{"compound": "bixbyite In2O3", "space_group": "Ia-3", "system": "Ru on In's site", "method": "the study of a defect in HSE06 (with r2SCAN's lattice and size correction)", "depth of the defect donor level from the conduction band edge (HSE06 hybrid functional) [eV]": 0.25, "min(ET − EV, EC − ET) for the deepest defect level in HSE06 [eV]": 1.23}
{"compound": "Ni2PtSi4", "space_group": "C2/m, no. 12", "system": "(100) slab, no spin", "method": "r²SCAN", "surface energy per unit area [J/m^2]": 1.58}
{"compound": "Dy2SeS", "space_group": "R-3m", "method": "r²SCAN", "bulk modulus K [GPa]": 93}
{"compound": "La2Pd3Al2", "space_group": "Cmcm, no. 63", "method": "r²SCAN", "G [GPa]": 19, "modulus of elasticity in tension [GPa]": 53}
{"compound": "ThRh3As2", "space_group": "C2/m, no. 12", "system": "(11-3) slab", "method": "r²SCAN", "electron work function [eV]": 4.17}
{"compound": "ordered AlSb0.5As0.5", "space_group": "I-42d, no. 122", "method": "r2SCAN+rVV10", "G [GPa]": 38, "modulus of elasticity in tension [GPa]": 95}
{"compound": "NaLuCl4", "space_group": "Pbcn, no. 60", "method": "r²SCAN", "magnetization M [μB per atom]": 0.00}
{"compound": "BaMg40Zn7N32", "space_group": "Imm2", "method": "r2SCANh", "V/N [A^3/atom]": 12.4}